Calculated properties

Calculations on the reaction BuSH → SBu* + H* (by S-H scission, with the H going to the surface's N; BuSH = butanethiol) on distorted cubic TaN(100), bare (cell footprint 1.54 nm², gas pressure set to 10 Pa) with transition-state theory on r²SCAN+rVV10 (remark: this method missed its lab check on sticking probabilities; a structure isn't fully relaxed; its electronic state is in doubt; the ideal slab's distortion is peculiar to this cell; the product can fall back, so it assumes a further step that takes 1 s; with estimated vibrations) yield a log10 of the net rate per site in s⁻¹, ignoring competing reactions (150 °C) of 1.4, a log10 of the net rate per site in s⁻¹, ignoring competing reactions (250 °C) of -0.1, a log10 of the net rate per site in s⁻¹, ignoring competing reactions (350 °C) of -2.3 and a log10 of the net rate per site in s⁻¹, ignoring competing reactions (450 °C) of -3.9.
Calculations on the reaction [C5H4N]* + Mo(cht)(CO)3 → [C5H4N]Mo(cht)(CO)2* + CO (Mo(cht)(CO)3 = tricarbonyl(cycloheptatriene)molybdenum) at a full inhibitor layer of pyridine (bound by pyridine → C5H4N* + ½ H2; 4.7 per nm²) on clean (110) facet of W (cell footprint 1.48 nm², gas pressure set to 10 Pa) with transition-state theory on rev-vdW-DF2//r²SCAN+rVV10 (remark: not checked against measurements; a higher saddle may lie on the way; a spectator ligand has slipped on or left its metal; an unconfirmed saddle; with estimated vibrations) yield a log10 of the net rate per site in s⁻¹, ignoring competing reactions (150 °C) of -30.5, a log10 of the net rate per site in s⁻¹, ignoring competing reactions (250 °C) of -25.6 and a log10 of the net rate per site in s⁻¹, ignoring competing reactions (350 °C) of -22.2.
With transition-state theory on rev-vdW-DF2//r²SCAN+rVV10, we obtain for the reaction Cl* + PH2(tBu) → PH(tBu)* + HCl (PH2(tBu) = (tert-butyl)phosphine) on dimerized (100) face of Si0.5Ge0.5 (2×1 reconstruction, every dimer atom singly Cl-terminated) (cell footprint 1.22 nm², gas pressure set to 10 Pa) (remark: this method missed its lab check on sticking probabilities; a lower, reacted state exists; one random arrangement of the alloy) a log10 of the net rate per site in s⁻¹, ignoring competing reactions (150 °C) of -6.1, a log10 of the net rate per site in s⁻¹, ignoring competing reactions (250 °C) of -4.9, a log10 of the net rate per site in s⁻¹, ignoring competing reactions (350 °C) of -4.1 and a log10 of the net rate per site in s⁻¹, ignoring competing reactions (450 °C) of -3.5.
Calculations on the reaction Ru(tmm)(CO)3 → Ru(tmm)(CO)2* + CO (Ru(tmm)(CO)3 = tricarbonyl(trimethylenemethane)ruthenium) on Si(100)-(2×1), with one NH2 and one H on each dimer, and every NH2 on the same side of the row (1.18 nm² cell, gas at 10 Pa) with transition-state theory on r²SCAN+rVV10 (remark: this method missed its lab check on sticking probabilities) yield a log10 of the net rate per site in s⁻¹, ignoring competing reactions (150 °C) of -15.2, a log10 of the net rate per site in s⁻¹, ignoring competing reactions (250 °C) of -12.3, a log10 of the net rate per site in s⁻¹, ignoring competing reactions (350 °C) of -10.3 and a log10 of the net rate per site in s⁻¹, ignoring competing reactions (450 °C) of -8.8.
Calculations on the reaction Hf(NMe2)4 → Hf(NMe2)3* + NMe2* (Hf(NMe2)4 = tetrakis(dimethylamido)hafnium) at a full inhibitor layer of aniline (bound by aniline → C6H6N* + ½ H2; 3.4 per nm²) on bare WC(0001), W termination (cell footprint 0.88 nm², gas pressure set to 10 Pa) with transition-state theory on optB88-vdW//r²SCAN+rVV10 (remark: not checked against measurements; crowded by its periodic images; from a constrained structure, not a true saddle; the final products' energy is unknown; the layer has a lower form; with estimated vibrations) yield a log10 of the net rate per site in s⁻¹, ignoring competing reactions (150 °C) of -73.2, a log10 of the net rate per site in s⁻¹, ignoring competing reactions (250 °C) of -60.6 and a log10 of the net rate per site in s⁻¹, ignoring competing reactions (350 °C) of -51.9.
Calculations on the reaction MoCl5 → MoCl4* + Cl* on hydroxylated m-HfO2(-111) (2.3 terminal OH/nm², 2.3 bridging OH/nm²) (cell footprint 1.31 nm², gas pressure set to 10 Pa) with transition-state theory on HSE06-D3(BJ)//r²SCAN+rVV10 (remark: r2SCAN+rVV10 missed its lab check on sticking probabilities; a higher saddle may lie on the way; an unconfirmed saddle; from a constrained structure, not a true saddle; includes a rearrangement of the surface; other bonds change too; the product can fall back, so it assumes a further step that takes 1 s; the saddle covers only part of the step; the saddle may be that of another motion) yield a log10 of the net rate per site in s⁻¹, ignoring competing reactions (150 °C) of 4.2, a log10 of the net rate per site in s⁻¹, ignoring competing reactions (250 °C) of 4.1, a log10 of the net rate per site in s⁻¹, ignoring competing reactions (350 °C) of 3.9 and a log10 of the net rate per site in s⁻¹, ignoring competing reactions (450 °C) of 3.5.
Calculations on the reaction CCTBA → Co2(CO)5(C6H10)* + CO* (CCTBA = dicobalt hexacarbonyl tert-butylacetylene) at a full inhibitor layer of butanethiol (bound by BuSH → C4H9S* + ½ H2; 5.6 per nm²) on clean TiN (100) facet (cell footprint 1.78 nm², gas pressure set to 10 Pa) with transition-state theory on optB88-vdW//r²SCAN+rVV10 (remark: not checked against measurements; from a constrained structure, not a true saddle; its electronic state is in doubt; the final products' energy is unknown; the reference layer relaxed to a lower form; with estimated vibrations) yield a log10 of the net rate per site in s⁻¹, ignoring competing reactions (150 °C) of -72.7, a log10 of the net rate per site in s⁻¹, ignoring competing reactions (250 °C) of -59.2 and a log10 of the net rate per site in s⁻¹, ignoring competing reactions (350 °C) of -50.1.
With transition-state theory on rev-vdW-DF2//r²SCAN+rVV10, we obtain for the reaction Ru(EtCp)2 → C14H17Ru* + H* (by C-H scission; Ru(EtCp)2 = bis(ethylcyclopentadienyl)ruthenium) at a full inhibitor layer of 1-hexene (bound by BuCHCH2 → C6H11* + ½ H2; 2.7 per nm²) on clean (111) facet of Cu (cell footprint 1.48 nm², gas pressure set to 10 Pa) (remark: not checked against measurements; an unconfirmed saddle; assumes that the H is carried off; with estimated vibrations) a log10 of the net rate per site in s⁻¹, ignoring competing reactions (150 °C) of -9.6, a log10 of the net rate per site in s⁻¹, ignoring competing reactions (250 °C) of -7.9 and a log10 of the net rate per site in s⁻¹, ignoring competing reactions (350 °C) of -6.6.